First-principles data

When magnesium cadmium sulfide (MgCd$_3$S$_4$) (P$\bar{4}$m2, #115) is calculated with PBEsol, the calculated minimum direct band gap is 1.455 eV.
When half-Heusler TiPdGe ((110) in-plane biaxial strain of -0.75%) is calculated with HSE06, the calculated minimum direct band gap is 2.014 eV, the strain energy per atom is 1.516 meV per atom and the average in-plane normal stress (+ tensile, − compressive) is -2.040 GPa.
When Hf2ZrS2Se4 (C2/m) (-3% biaxial strain in the (001) plane, other dimensions held) is calculated with HSE06+D3(BJ), the calculated minimum direct band gap is 0.891 eV, the strain energy per atom is 15.57 meV per atom and the average in-plane normal stress (+ tensile, − compressive) is -3.938 GPa.
We ran LDA on F3 H1 Li4 (Pm$\bar{3}$m, #221) and found that its calculated minimum direct band gap is 6.962 eV.
When Na2ZnO2 (Ibam) is calculated with DD-RSH-CAM, the calculated minimum direct band gap is 5.106 eV.
We ran HSE06 on rubidium tin cadmium telluride (Rb$_2$SnCd$_2$Te$_4$) (C2/m, #12) (same cell size and shape as Rb$_2$SnZn$_2$Te$_4$) and found that its calculated minimum direct band gap is 1.675 eV.
We ran HSE06 on ScAlTa2O8 (Cmmm) and found that its calculated minimum direct band gap is 3.939 eV.
We ran r2SCAN on silver scandium tin sulfide (AgScSnS$_4$) (Imma, #74) and found that its calculated minimum direct band gap is 0.378 eV.
We ran DSH on Al2 Bi1 P1 (I$\bar{4}$2d, #122) ([001] axis strained uniaxially by -1.5%) and found that its calculated minimum direct band gap is 1.337 eV.
When Hg2 S2 Se3 Zn3 (R3m, #160) is calculated with HSE06, the calculated minimum direct band gap is 0.866 eV.
We ran rVV10 on Ga3AlSb4 (Amm2) (remark: doubtful: the gap is so narrow that the bands may be crossed or inverted) and found that its calculated minimum direct band gap is 0.028 eV.
When copper bismuth oxide (CuBiO$_2$) (C2/m, #12) is calculated with revPBE0, the calculated minimum direct band gap is 3.536 eV.
When aluminum lead oxide (AlPbO$_3$) (P$\bar{3}$1m, #162) (same cell size and shape as AlGeO$_3$) is calculated with HSE06, the calculated minimum direct band gap is 2.389 eV.
When niobium gallium fluoride (NbGaF$_6$) (P312, #149) is calculated with HSE03, the calculated minimum direct band gap is 3.960 eV.
We ran DD-PBE0 on InAl2PAs2 (P3m1) and found that its calculated minimum direct band gap is 1.511 eV.
We ran HSE06 on yttrium scandium indium nitride (YSc$_3$In$_2$N$_6$) (P3m1, #156) and found that its calculated minimum direct band gap is 2.029 eV.
When indium gallium antimonide (In$_3$GaSb$_4$) (P$\bar{4}$m2, #115) is calculated with HISS, the calculated minimum direct band gap is 0.547 eV.
When cesium bromide (CsBr) (P6$_3$/mmc, #194) is calculated with DD-PBE0, the calculated minimum direct band gap is 7.338 eV. Experiment gives CsBr (Pm-3m) a band gap of 7.18 eV.
When Cd1 Se1 Te3 Zn3 (R3m, #160) (at 2 GPa) is calculated with HSE06, the calculated minimum direct band gap is 1.943 eV.
When Ir1 S1 Sb1 (P2$_1$3, #198) (same cell size and shape as CoSbS) is calculated with LDA, the calculated minimum direct band gap is 1.613 eV.
When calcium lead tin telluride (CaPb$_2$SnTe$_4$) (P2/m, #10) ([001] axis strained uniaxially by -1.2%) is calculated with HSE06, the calculated minimum direct band gap is 0.875 eV, the strain energy per atom is 0.727 meV per atom and the stress along the uniaxial loading direction (positive for tension) is -0.572 GPa.
We ran DD-r²SCANH on hafnium titanium rhodium phosphide (Hf$_3$TiRh$_4$P$_4$) (P$\bar{4}$3m, #215) (same cell size and shape as Hf$_3$TiRh$_4$As$_4$) and found that its calculated minimum direct band gap is 1.429 eV.
When tetragonal hafnia ((110) in-plane biaxial strain of +3%) is calculated with HSE06, the calculated minimum direct band gap is 6.294 eV. When unstrained HfO2 (phase not stated) is measured, the smallest direct gap is 5.9 eV.
We ran DD-RSH-CAM+SOC on MgCdZn2Se4 (P-42m) and found that its calculated minimum direct band gap is 2.758 eV.